| Compound | Case | Method | Remark | Reaction threshold energy from thermochemistry at 0 K [eV] |
|---|---|---|---|---|
| gas-phase dissociative electron attachment e⁻ + GaMe2(CF3) → GaMe2⁻ + CF3 | - | B2GP-PLYP-D3(BJ)//ωB97X-D3(BJ) | not checked against measurements | 2.32 |
| gas-phase dissociative ionization e⁻ + AcOMe → CH3CO + OCH3⁺ (rearranged) + 2 e⁻ | parent molecule: methyl acetate | PBE0-D3(BJ)//ωB97X-D3(BJ) | - | 11.47 |
| gas-phase dissociative electron attachment e⁻ + nBuOH → nPr + CH2OH⁻ | parent molecule: 1-butanol | B2GP-PLYP-D3(BJ)//ωB97X-D3(BJ) | not checked against measurements | 3.84 |
| the gas-phase dissociative electron attachment e⁻ + WO2Cl2 → WO2Cl + Cl⁻ | - | r²SCAN-D4//ωB97X-D3(BJ) | not checked against measurements | 1.16 |
| dissociative electron attachment to gas-phase TaCl(OH) forming OH⁻ and TaCl | - | CCSD(T)//ωB97X-D3(BJ) | not checked against measurements; includes a large, rough spin-orbit shift; a ground state's spin is unsure | 3.78 |
| gas-phase electron–GaH$_2$Br collision process yielding the GaHBr⁺ fragment ion, a neutral H atom and 2 free electrons | - | r²SCAN-D4//ωB97X-D3(BJ) | not checked against measurements | 10.69 |
| reaction TaClBr$_2$(g) + e⁻ → TaClBr(g) + Br⁻(g) | - | CCSD(T)//ωB97X-D3(BJ) | not checked against measurements; a ground state's spin is unsure | 0.73 |
| gas-phase dissociative electron attachment e⁻ + BMe(NMe2)2 → B(NMe2)2 + CH3⁻ | - | ωB97M-V//ωB97X-D3(BJ) | not checked against measurements | 4.32 |
| gas-phase ion-pair formation e⁻ + HfH(NMe2) → Hf(NMe2)⁺ + H⁻ + e⁻ | - | ωB97M-V//ωB97X-D3(BJ) | not checked against measurements; the spin-orbit correction may lower a closed shell slightly too much | 8.03 |
| gas-phase DEA reaction WH$_2$F + e⁻ → WHF⁻ + H | - | PBE0-D3(BJ)//ωB97X-D3(BJ) | not checked against measurements; a ground state's spin is unsure | 1.94 |
| gas-phase dissociative ionization e⁻ + Ir(acac)3 → Ir(acac)2⁺ + acac + 2 e⁻ | acac: acetylacetonato | r²SCAN-D4//ωB97X-D3(BJ) | not checked against measurements; an electronic state is unsure | 9.92 |
| HfHF + F⁺ + 2e⁻ channel in the electron ionization of gas-phase HfHF$_2$ | - | CCSD(T)//ωB97X-D3(BJ) | not checked against measurements | 24.29 |